DFT results

- cubic Nb₂C (Fd-3m, #227): r²SCAN net moment 0.00 μB/atom
- tetragonal PrNiRhAs₂ (P4/nmm, #129), compare: mixture: DFT-LDA (remark: 4f levels left out) volume in LDA 16.53 Å³ per atom, formation energy in LDA -0.955 eV per atom
- tetragonal Mn₂FeRh₄Sb (P4/mmm, #123): r²SCAN bulk modulus 182 GPa
- tetragonal Hf₃Co₃₄Ga₃₃ (P4/m, #83): r²SCAN (remark: the magnetic order is undecided) net moment 0.00 μB/atom
- monoclinic Mg₆AgGa₃ (P2₁/m, #11), (31-1) surface: r²SCAN surface energy 0.69 J/m2
- orthorhombic Mn₅Rh₄Au₄Sn (Cmmm, #65): r²SCAN calculated band gap 0.00 eV
- trigonal Sc₈ThN₉ (P-31m, #162): r²SCAN net moment 0.00 μB/atom
- hexagonal PbTa₇O₁₉ (P-6c2, #188): r²SCAN density 8.74 g/cm³, energy above competing phases 24 meV/atom, cohesive energy 7.07 eV/atom, states at Fermi level 0.13 per eV per atom
- monoclinic KLaHf₂O₆ (P2₁/m, #11): HSE volume 13.8 Å³/atom
- hexagonal NdRh₆Sb₄ (P-6m2, #187): r²SCAN (remark: 4f moments left out) net moment 0.00 μB/atom
- orthorhombic TiVO₄ (Pmm2, #25): r2SCAN+rVV10 (remark: the magnetic order is undecided) largest atomic moment 0.84 μB, magnetisation 0.18 T, size of the spin polarisation at Fermi level 100 %, lead of parallel spins over the best other order 0.0 meV per magnetic atom
- cubic BaCo₂F₆ (Fm-3m, #225), (311) surface: r²SCAN surface energy 0.60 J/m2